First-principles data

Within HSE06, tetragonal Sr₄Sn₃O₁₀ in I4/mmm, no. 139 is found to have a calculated bandgap of 3.61 eV.

As measured, SiC (phase not stated) has a thermal conductivity of 4.9 W/(cm K) (substrate). 2H-SiC in P6₃mc, no. 186 (temperature: 300) was studied in Boltzmann equation in r2SCAN, where its r2SCAN BTE lattice thermal conductivity at 300 K, averaged over x, y and z equals 477.29 W/(m·K), its lattice thermal conductivity along the least conductive direction at 300 K (r2SCAN) equals 428.9 W/(m·K), its lattice thermal conductivity anisotropy ratio κ_max/κ_min at 300 K (BTE, r2SCAN) equals 1.17, its average relative linewidth ⟨Γ/ω⟩ at 300 K from the r2SCAN phonon Boltzmann equation equals 0.13 % and its off-diagonal share of the lattice thermal conductivity at 300 K from r2SCAN Boltzmann transport equals 0.01 %.

orthorhombic TlIn₃S₃ in Pnnm, no. 58 was studied in r2SCAN+rVV10, where its rigidity modulus equals 20 GPa and its Young's modulus E equals 51 GPa.

K2Pt2Ge in Immm was studied in PBEsol, where its smallest principal value of the phonon-limited resistivity tensor at 300 K equals 13.27 uOhm cm, its ratio of the resistivity along the least conductive direction to that along the most conductive equals 26.10, its phonon contribution to the electrical resistivity at 77 K (Ziman formula) equals 5.46 uOhm cm, its temperature coefficient of the phonon-limited resistivity at 300 K equals 0.343 % per K, its Drude relaxation time at 300 K equals 7.7 fs and its Drude plasma frequency ω_p from PBEsol equals 5.02 eV.